Computed values

Crystal	Space group	Functional	Width of the hyperbolic region [eV]	Average imaginary part of the interband relative permittivity (800–2500 nm)
La2RhZn7	P-4m2	DFT-r2SCAN	0.00	46